{"formula": "Ag1 Cs1 Rb1 Sb1", "sg": "P21/m", "xc": "revM11", "calculated E_gap [eV]": 5.4}
{"formula": "Cd6 S2 Se3 Te1", "sg": "Pm", "case": "+1.6% uniaxial strain parallel to [001]", "xc": "GLLB-SC", "harmonic mean of the directional hole effective masses [m₀]": 0.310}
{"formula": "Ge1 Sn1 Te4", "sg": "P-42c", "xc": "r2SCAN", "remark": "doubtful: it relaxed to a cell whose proportions differ from the given one's by over 8%", "C33 [GPa]": 26.51, "C44 [GPa]": 15.73, "Poisson's ratio from the Hill-averaged bulk and shear moduli": 0.310, "polycrystalline longitudinal sound velocity [km s⁻¹]": 2.266, "aggregate shear-wave velocity VS [km s⁻¹]": 1.188, "θD from the mean sound velocity [K]": 118.3}
{"formula": "Ca4Au4AlCd", "sg": "Pmmm", "xc": "r2SCAN", "cell volume per atom [Å^3/atom]": 24}